First-principles data

Compound	Case	Theory	Remark	Initial-state B 1s core-level shift (CLS) in binding energy vs. pristine bulk, mean over 3 atoms 1.7 Å from the defect centre [eV]	ΔE$_{B}$(B 1s) w.r.t. perfect bulk (initial-state approx., 1 atom, 3.0 Å from defect center) [eV]	Initial-state B 1s core-level shift (CLS) in binding energy vs. pristine bulk, mean over 3 atoms 3.1 Å from the defect centre [eV]
c-BN	Mg$_{\mathrm{B}}$-H$_{\mathrm{i}}$, charge state 0	r2SCAN	such values missed their lab check, which had only other elements	0.67	-0.17	0.40